A Si atom (bonded to 4 O at 1.62 to 1.63 Å; 4.1 Å into the amorphous SiO2 from the interface) in a stack of SiO₂ on (001) silicon (model 3) was studied in HSE06 (remark: one small model of the interface), where its intrinsic-atomic-orbital (IAO) charge of Si (ground state) equals 1.86 e.